Computed values

When the (10$\bar{1}$2) surface of trigonal La$_3$Bi$_2$Se [P$\bar{3}$m1] is calculated with DFT-PBEsol, the vacuum work function is 3.30 eV.
When the (332) surface of C16 Zr$_2$Ni [I4/mcm] (no spin) is calculated with DFT-r2SCAN, the vacuum work function is 3.82 eV.
As measured, Ga (Cmce) has a work function of 4.12 eV (photoelectric). When the (100) surface of Ga [Fm-3m] is calculated with DFT-PBEsol, the vacuum work function is 4.21 eV.
When the (100) surface of orthorhombic Sr$_7$In$_3$N$_2$ [Cmmm] is calculated with DFT-r2SCAN, the vacuum work function is 2.76 eV.